compound & system & theory & remark & result \\
\hline
aqueous cleavage of the Si-O bond of Si(OH)3-OB(OH)3⁻ (a cluster model of borosilicate glass) by HF with HCl & 3 additional explicit water molecules, 1 M preassociated etchant, associative pathway & PBE0-D3(BJ)/SMD//B3LYP-D4 & this method missed its lab check & Gibbs energy of the fourth intermediate relative to the separated reactants (adduct, 25 °C) -16.7 kJ/mol; Gibbs energy of the fifth transition state relative to the separated reactants (Si-O breaks, 25 °C) -9.4 kJ/mol; Gibbs energy of the product complex relative to the separated reactants (25 °C) -52.0 kJ/mol \\
aqueous reaction of water with the SiO$_2$ model cluster Si(OSiH$_3$)$_2$F-OSiH$_3$ that breaks the Si–O bond & associative route in pure H₂O, 3 explicit waters in addition to the reactants & PBE0-D3(BJ)/SMD//B3LYP-D4 & this method missed its lab check & Gibbs energy of the fourth intermediate relative to the separated reactants (adduct, 25 °C) 52.6 kJ/mol \\